DFT results

## NbSiAs [P4/nmm], Al$_{As}$ center, 1 in 8
GGA-PBE results
electronic density of states near the Fermi level (within about 0.4 eV): 0.266 states/eV per atom

## GaAl7 [Cmmm], neutral Ga vacancy, 32-atom cell
LDA results
electronic density of states near the Fermi level (within about 0.4 eV): 0.411 states/eV per atom

## Si$_2$GeSn [P3m1], Bi$_{Sn}$ center (next to 3 Ge and 1 Si), 25% Bi
GGA-PBE results
remark: doubtful
electronic density of states near the Fermi level (within about 0.4 eV): 0.237 states/eV per atom

## YRe$_2$SiB [Cmcm]
r²SCAN+rVV10 results
electronic density of states near the Fermi level (within about 0.4 eV): 0.476 states/eV per atom

## NbMoS$_4$ [P$\bar{6}$m2]
rVV10 results
remark: doubtful: the average over energy may be far from the value at the Fermi level itself, and can even change the other way
electronic density of states near the Fermi level (within about 0.4 eV): 0.372 states/eV per atom

## 4H-Ag [P63/mmc]
r²SCAN results
electronic density of states near the Fermi level (within about 0.4 eV): 0.261 states/eV per atom

## WMoTe$_4$ [Pmn2$_1$]
rVV10 results
electronic density of states near the Fermi level (within about 0.4 eV): 0.334 states/eV per atom

## PtCu$_3$Sn$_4$ [P2/m], Zn$_{Cu}$ center (site 3 of 3), 8.33% Zn
GGA-PBE results
electronic density of states near the Fermi level (within about 0.4 eV): 0.375 states/eV per atom